Lu2CSe [P63/mmc]
functional: r²SCAN
E_f: -1.40 eV per atom

Al5CoSc [P4/mmm]
functional: r²SCAN
E_f: -0.48 eV per atom